1. bare hexagonal La2O3(0001), O atom (in C5H7O2; bonded to C, and to 3 La of the surface) of reacted acetylacetone (enol) (split into C5H7O2 (on La) and H (on O)), coverage 0.83 per nm²: r²SCAN ΔSCF on r²SCAN+rVV10 geometries (remark: not checked against measurements; other products may be lower) initial-state part of the O 1s shift (relative to O bonded to C in gaseous Hacac) 0.38 eV